compound	space group	case	functional	remark	result
monoclinic Al2Cu	#12	-	LDA	-	density of states within about 0.2 eV of the Fermi level 0.288 states/eV per atom
(0001) rhombohedral LiFe6Ge4 surface	#166	12.7 Å thick	PBEsol	-	density of states within about 0.2 eV of the Fermi level 0.750 states/eV per atom; largest spin moment on one atom 1.946 μB
CaF2-type nickel disilicide	-	-	PBE	-	density of states within about 0.2 eV of the Fermi level 0.291 states/eV per atom; mean Fermi velocity 6.712 10⁵ m/s
cubic NbCd3	#221	-	r2SCAN	-	density of states within about 0.2 eV of the Fermi level 0.409 states/eV per atom; mean Fermi velocity 4.941 10⁵ m/s
(11-20) Ti2AlC MAX phase surface	-	6.1 Å thick	PBE	-	density of states within about 0.2 eV of the Fermi level 0.766 states/eV per atom
Pt2Rh	-	film with its surfaces parallel to the (0001) planes, ~14 Å thick ({111} of the parent cubic lattice), outermost Pt replaced by Ni	PBEsol	-	density of states within about 0.2 eV of the Fermi level 2.005 states/eV per atom; spin polarisation near the Fermi level -24.12 %; largest spin moment on one atom 0.883 μB
hexagonal diamond Sn	P63/mmc	(0001) surface, 15.1 Å film, hydrogen-capped	vdW-DF-C09	-	density of states within about 0.2 eV of the Fermi level 0.022 states/eV per atom; surface energy relative to the bulk and H2 molecules 0.415 J/m²
orthorhombic AuAg	#59	-	revPBE	-	density of states within about 0.2 eV of the Fermi level 0.292 states/eV per atom
(11-20) delta′-niobium nitride surface	#194	8.9 Å thick	PBEsol	-	density of states within about 0.2 eV of the Fermi level 0.406 states/eV per atom
(010) monoclinic ordered Ge0.5Si0.5P surface	#8	5.2 Å thick	BLYP	-	density of states within about 0.2 eV of the Fermi level 0.498 states/eV per atom
(11-20) trigonal RuCoNi surface	#156	6.4 Å thick	vdW-DF-cx	-	density of states within about 0.2 eV of the Fermi level 1.482 states/eV per atom; spin polarisation near the Fermi level -15.78 %; largest spin moment on one atom 1.708 μB
(110) tetragonal TiPd2Zn surface	#123	9.1 Å thick	PBEsol	doubtful	density of states within about 0.2 eV of the Fermi level 0.815 states/eV per atom